Simulation summary

Within OFR2, NbMnPd6 in P4/mmm is found to have a calculated VBM–CBM gap of 0.00 eV.
Within WC, MgCd4S4Te in Imm2, orthorhombic is found to have a calculated VBM–CBM gap of 0.70 eV.
Within DD-r2SCANH, C2H3N (MeCN) in P21/c, monoclinic (P = 1.5 GPa) is found to have a calculated VBM–CBM gap of 10.29 eV.
NaNdO2 in R-3m (at 6 GPa) was studied in optPBE-vdW (remark: doubtful: the run may have ended in a false, metastable or unconverged electronic or spin state), where its calculated VBM–CBM gap equals 0.00 eV.